First-principles data

Q: What does RPBE give for Si dangling bond back-bonded to two Si and one O near the HfO2/Si(001) interface (0.4 Å into the Si from interface 1, the upper (001) face of Si against HfO2, total charge 0, reaction: Si• + HCl → Si-Cl + H) (remark: one path at one site in one model; the released atom ends up bonded, not free; the start was held apart, and is no minimum; not checked against measurements)?
A: The relative energy of the initial state (zero: separated neutral dangling bond and HCl gas molecule) is 1.64 eV.

Task: estimate the DFT-HSE06 result for O_i in the interfacial region of Al2O3 on Ge(001) (0.1 Å into the amorphous Al2O3 from interface 2, the lower (001) face of Ge against Al2O3, bonded to 1 Al + 2 Ge at charge 0, bonded to 2 Ge at charge -2) (remark: one site in one model; one charge is only metastable; includes a wider rearrangement of the stack; its rebonding leaves an atom further out short of a bond; the defect moves or rebonds away from this site; not converged with the cell's size; this method missed its lab check).
Answer: (0/-2) charge transition level above the VBM of amorphous Al2O3 3.43 eV and EC − Et (0/-2, a-Al2O3) 2.01 eV

Task: estimate the DFT-r2SCAN result for a Ga atom (neighbours O at 1.84, 1.86 and 2.16 Å; nearest metal Zn at 2.99 Å; 2.95 Å from the defect) with the most spin in its sphere at an O vacancy with one H 3.6 Å away (charge 0; as H on metal; the missing O was bonded to 1 In, 2 Ga and 1 Zn; the metals nearest to the vacant site are Ga at 1.8 Å, Zn at 2.7 Å, Ga at 3.0 Å, Ga at 3.4 Å and Ga at 3.7 Å) in low-density a-InGaZnO4 (ρ = 4.75 g/cm³) (remark: a learned potential made the glass; this form is never the stable one in HSE06).
Answer: s-orbital spin population in the atom's PAW sphere 0.217 electrons, p-projected spin density integrated over the atomic PAW sphere 0.122 electrons and spin-up minus spin-down d occupation in the atom's PAW sphere 0.005 electrons

Task: estimate the r2SCAN on HSE06 geometries result for a defect pair of a vacancy and a substitutional germanium atom in cubic diamond (C) (charge +1, spin 1/2, about C2h symmetry, nucleus: C with 4 C at 1.53 to 1.56 Å, 1.53 Å from the atom with the most spin, mean of 2 alike) (remark: in a test radical the isotropic part was over 25% off the all-electron value).
Answer: isotropic HFCC for ¹³C -7.87 MHz and b(¹³C) (where A∥ = a + 2b) 0.80 MHz

Q: What does DFT-r2SCAN give for vacancy-mediated migration of lithium in hexagonal Re in P6_3/mmc, hexagonal (replacing rhenium, with a rhenium-site vacancy as its partner) (remark: this method missed its lab check on differences between solutes)?
A: The Q with thermal equilibrium vacancies is 4.78 eV and the activation energy for diffusion with a frozen-in vacancy concentration is 1.53 eV.

Task: estimate the harmonic transition-state theory on r2SCAN+rVV10//rev-vdW-DF2 result for the reaction Ir(MeCp)(chd)* → Ir(chd)* + (MeCp)* on Ir(211) precovered with 7.7 CO per nm² (1.82 nm² cell, chd: 1,3-cyclohexadiene) (remark: the same calculation in rev-vdW-DF2 missed its lab check on clean surfaces' barriers; any barrier to entering the layer is left out; may be too fast, as any rise to the separated fragments isn't counted).
Answer: log10 of the reactive sticking coefficient at 300 °C, neglecting site blocking by the layer 0.0

Task: estimate the LAK on r2SCAN+rVV10 geometries result for nitrogen-doped 2H-MoS2 (P63/mmc) at a doping level of 7.7×10²⁰ atoms/cm³ (2.08% S-site substitution) (layered bulk, neutral dopants in a periodic supercell, undoped r2SCAN+rVV10 lattice parameters, without SOC) (remark: not checked against measurements).
Answer: VBM energy of the doped crystal relative to the pristine VBM, after alignment at the host cores 0.165 eV, Bloch spectral weight of the VB edge 80 %, N character of the VBM 4.9 %, dopant-induced CB edge shift (host-core reference) 0.058 eV, unfolded weight at the conduction band edge Ec 94 % and nitrogen character of the conduction band edge 0.3 %

Q: What does r2SCAN with a full core hole give for an O atom (of a hydroxyl; neighbours Zn at 1.89 Å (which has 4 O), Zn at 2.04 Å (5 O), In at 2.30 Å (6 O); H at 0.970 Å; 0.97 Å from the defect) at interstitial H (charge +1; as a hydroxyl; nearest metals Zn at 2.3 Å, Zn at 2.4 Å, Ga at 2.5 Å, In at 2.9 Å and In at 2.9 Å) in amorphous In-Ga-Zn oxide (In:Ga:Zn = 2:1:3) (1 eV broadening, energy scale calibrated to ZnO's measured peak) (remark: not checked against measurements; a learned potential made the glass)?
A: The maximum cross-section σ_max of the 1st of 3 O K-edge absorption peaks is 1.42 Mb, the O K-edge XAS peak cross-section (peak 2 of 3) is 0.88 Mb and the oxygen K-edge X-ray absorption cross section at peak 3 of 3 is 0.67 Mb.

Q: What does rev-vdW-DF2 give for Ni(CH2CHCH2)2 adsorbed on Si-terminated NiSi2(111) precovered with 7.8 H per nm² (1.15 nm² cell) (remark: the layer rearranges into a higher form than its reference, and a lower one may exist)?
A: The Bader charge on the adsorbate (net) is -1.22 e, the change in work function due to adsorption is -0.79 eV and the highest-frequency harmonic mode of the adsorbate is 3103 cm⁻¹.

Q: What does PBEsol on HSE06 geometries give for a defect pair of zinc on the aluminum site and lithium on the aluminum site in AlN (charge -1, spin 1, about Cs symmetry, nucleus: Zn with 4 N at 1.98 to 2.04 Å, part of the defect, 3.16 Å from the atom with the most spin)?
A: The quadrupole coupling constant of ⁶⁷Zn is 17.6 MHz and the spin density integrated over the atom's Voronoi cell is 0.044 electrons.

Q: What does rev-vdW-DF2//r2SCAN+rVV10 give for the reaction GaCH3(g) + H* → GaH(CH3)* (insertion in a surface bond) at a surface Sn atom next to Ge on hydrogen-terminated Ge(001)-2×1 surface (2.56 nm² simulation cell) (remark: not checked against measurements)?
A: The activation energy from the adsorbed state is 0.15 eV, the ΔETS with reactants at infinite separation as reference is -0.25 eV and the reverse reaction barrier is 1.13 eV.

Task: estimate the ωB97M-V//ωB97X-D3(BJ) result for the product complex of the gas-phase abstraction Ru(acac)2(CO)2 + OH → Ru(CH3C(O)CHC(CH2)O)(acac)(CO)2 + H2O (doublet; acac: acetylacetonate) (remark: not checked against measurements).
Answer: enthalpy relative to the separated reactants at 298 K -124.5 kJ mol⁻¹

Q: What does BEEF-vdW on rev-vdW-DF2 geometries give for an ordered monolayer of the alcohol C10H5F17O (R-OH → RO* + H*, R = 1H,1H,2H,2H-perfluorodecyl, H* on a surface anion) on bare wurtzite ZnO(10-10) (2.98 molecules per nm², 1 per cell) (remark: this kind of calculation missed its lab check; such changes were mostly too negative; protons moved, so the layer isn't quite the equation's product)?
A: The ΔΦ (vacuum level shift, no band bending) is 0.15 eV.

Task: estimate the HSE06//r2SCAN+rVV10 result for the removal of one surface atom as H2O(g) on tetragonal SrTiO3(001), SrO-ended, hydroxylated and restructured, bearing OH bridged between two Sr as well as lattice OH, with 6.6 HF nm⁻² adsorbed (in-plane supercell area: 1.21 nm2) (remark: not checked against measurements; a rebuilt layer, which a real surface needn't reach; an upper bound).
Answer: energy of removal at the most favourable site found, using surface ligands where any are needed 0.61 eV

Q: What does r2SCAN on r2SCAN+rVV10 geometries give for an F atom (in CF2; bonded to C; one of 2 alike) of reacted CF3 (split into CF2 (on Ta) and F (on Ta)) on structurally distorted (100)-oriented cubic TaN with a bare surface (0.65 nm⁻² coverage) (remark: the thin slab distorts; the surface is metastable, as it has a lower form; other products may be lower)?
A: The Bader charge on F in the ground state is -0.69 e, the F Bader charge (core-hole state, incl. hole charge) is 0.01 e and the extra electrons in the adsorbate's Bader volumes with the core hole relative to the ground state (overestimate of charge transfer) is 0.60.

Task: estimate the PBEsol with a finer k-mesh on r2SCAN+rVV10 geometries result for FE Hf0.5Zr0.5O2(111) (Pca2_1) between (111)-oriented platinum plates with no voltage across them (6 cation planes thick, ordered alloy, fcc Pt strained to fit the film, abrupt single-domain model, polarization counted from cubic fluorite, with 1 O removed for each outermost cation at its top interface, at the bottom electrode) (remark: the same calculation in r2SCAN+rVV10 missed its lab check; an electrode reconstructed; includes any change in the interface's bonding).
Answer: ΔΦB for electrons (P away from electrode − P toward electrode) -0.17 eV

Q: What does CCSD(T)//ωB97X-D3(BJ) give for the gas-phase dissociative ionization e⁻ + S(NHMe)(NEtMe) → S(NHMe) + NEtMe⁺ (rearranged) + 2 e⁻ (remark: not checked against measurements)?
A: The thermochemical threshold Eth(0 K) is 7.38 eV.

Q: What does DD-r2SCAN give for Mn on Ti's site in rutile TiO2 in P42/mnm (net spin 4 μB at charge -1 and 5 μB at charge -2) (remark: depends on the cell's size; the host also self-traps holes; such values missed their lab check)?
A: The vertical PL energy, valence band hole captured by the defect at q = -2 is 1.21 eV.

Q: What does DFT-r2SCAN give for an O atom (bonded to 3 Ga; 3.92 Å from the defect) at an O vacancy holding two H (charge +2; as one H on metal and a hydroxyl; the missing O was bonded to 3 Ga; nearest metals Ga at 1.8 Å, Ga at 1.9 Å, Ga at 2.3 Å, Ga at 3.0 Å and Ga at 3.7 Å) in non-crystalline Ga2O3 (remark: such values missed their lab check; a learned potential made the glass)?
A: The electric quadrupole coupling constant C_Q of the O-17 nucleus is 7.10 MHz and the η (EFG) is 0.58.

Task: estimate the harmonic transition-state theory on optB88-vdW//rev-vdW-DF2 result for the reaction SiH2I2* → SiH2I* + I* on Si-terminated CoSi2(111) precovered with 4.0 (Cp) per nm² (1.49 nm² cell) (remark: the same calculation in rev-vdW-DF2 missed its lab check on clean surfaces' barriers; the layer has a lower arrangement that the search missed; a lower path may have been missed; no saddle, and the path may rise further).
Answer: base-10 logarithm of the forward reaction rate constant in s⁻¹ at 200 °C -1.8, base-10 logarithm of the forward reaction rate constant in s⁻¹ at 300 °C 0.8, base-10 logarithm of the forward reaction rate constant in s⁻¹ at 400 °C 2.6 and log10 of the reactive sticking coefficient at 300 °C, neglecting site blocking by the layer -9.9

Task: estimate the r2SCAN+rVV10 result for Hf0.5Zr0.5O2 (polar orthorhombic, No. 29) doped with Mg and Ta on 3.12% and 6.25% of the cation sites respectively (zero stress, one Zr15Hf14Ta2MgO64 special quasirandom structure (SQS)) (remark: not checked against measurements).
Answer: direction-averaged optical permittivity 4.92

Task: estimate the rev-vdW-DF2//r2SCAN+rVV10 result for the reaction Hf* + 4 F* + HCOOH(g) → Hf vacancy + HfF3(HCOO)(g) + HF(g) at a top Hf atom (originally bonded to 6 F) on amorphous HfOF2 (1.39 nm² cell) (remark: r2SCAN+rVV10 missed its lab check on which materials etch; one site of one small amorphous model).
Answer: overall reaction energy per atom removed 2.51 eV

Task: estimate the HSE06-D3//r2SCAN+rVV10 result for SiHCl3 adsorbed at the hydroxylated (111) facet of bixbyite-structured In2O3 bearing 3.4 bridging OH groups per nm² (molecular adsorption, coverage 0.56 nm⁻²) (remark: not checked against measurements).
Answer: adsorption energy E_ads (negative = exothermic) -1.66 eV

Task: estimate the r2SCAN + a Boltzmann size-effect model result for orthorhombic Au2Ca in Imma, orthorhombic ((010) single crystal, transport along [100], fully diffuse surface scattering (p = 0)) (remark: not checked against measurements; its bulk resistivity comes from a calculation that missed its lab check).
Answer: resistivity of a 5 nm wide square wire at 295 K 28.6 μΩ cm, resistivity of a 10 nm wide square wire at 295 K 19.3 μΩ cm and resistivity of a 20 nm wide square wire at 295 K 14.4 μΩ cm